Within r2SCAN+U, Cl$_{8}$Np$_{2}$Rb (P$\bar{1}$, no. 2) is found to have a Rb 4p electron count per atom (filled states) of 6.0, a DOS-weighted average of E − E$_{F}$ over occupied Rb 4p states of -9.65 eV, a Np 6d electron count per atom (filled states) of 1.9, a Np 5f electron count per atom (filled states) of 3.9, a DOS-weighted average of E − E$_{F}$ over occupied Np 5f states of -1.27 eV and a Cl 3p electron count per atom (filled states) of 5.4.
Within DFT-r2SCAN, O$_{6}$PtRaTe (P312, no. 149) is found to have an O 2p electron count per atom (filled states) of 5.0 and a band center ε_2p − E$_{VBM}$ of occupied O states of -3.22 eV.